First-principles data

Task: estimate the DFT-PBE result for TiMn2 (P63/mmc) (+2.4% biaxial strain in the (0001) plane, other dimensions held).
Answer: magnetic moment 0.36 μ_B/atom

Q: What does r2SCAN+rVV10 give for a 2D sheet of Mo2SSe3?
A: The enthalpy of formation is -0.76 eV atom⁻¹.

Task: estimate the DFT (LDA) result for Zr2TiSSe5 (Cm).
Answer: volume 22.1 Å3/atom

Task: estimate the DFT-PBEsol result for Ru5Rh (P-3m1) (-2.4% biaxial strain parallel to (0001)).
Answer: electronic density of states near the Fermi level (within about 0.4 eV) 0.908 states/eV per atom